*SiCl2I → *SiCl2 + *I on the Co/Si-terminated CoSi(100) facet by rev-vdW-DF2 → Si–I distance in the transition state, breaking bond 4.85 Å, transition-state imaginary-mode wavenumber with immobile slab atoms, sign dropped 23 cm-1, net adsorbate charge at the transition state from Bader analysis -0.14 e, ZPVE correction to the forward barrier height 0.00 eV
the reaction cyclo[C(CH2CH3)(SiI2)CHCHCHCH]* → cyclo[C(CH2CH3)(SiI)CHCHCHCH]* + I* on Ni/Si-terminated NiSi(111) by rev-vdW-DF2 → Si–I distance in the transition state, breaking bond 3.35 Å, transition-state imaginary-mode wavenumber with immobile slab atoms, sign dropped 65 cm-1, net adsorbate charge at the transition state from Bader analysis -1.22 e, ZPVE correction to the forward barrier height -0.02 eV
the reaction SiFI3* → SiFI2* + I* on Ni-terminated δ-Ni2Si(100) (axes b < a < c) by rev-vdW-DF2 → Si–I distance in the transition state, breaking bond 2.67 Å, transition-state imaginary-mode wavenumber with immobile slab atoms, sign dropped 39 cm-1, net adsorbate charge at the transition state from Bader analysis -0.16 e, ZPVE correction to the forward barrier height -0.03 eV